Formula & Case & Functional & Remark & Binding energy per atom against free atoms (positive if bound) [eV] \\
\hline
6-atom Pt cluster on clean beta-phase Mo$_2$N(001) & lowest form found, unreacted with the surface & GGA-PBEsol & the same calculation in r2SCAN+rVV10 missed its lab check; the program warned about an electronic state & 6.38 \\